DFT results

DFT-r2SCAN gives monoclinic GeO$_{4}$Sn in P2$_{1}$/c, no. 14 a volume of 9.8 Å³ per atom. DFT (LDA) predicts that tetragonal HgMgS$_{2}$ in P$\bar{4}$m2, no. 115 (at 4 GPa) has a volume of 21.9 Å³ per atom.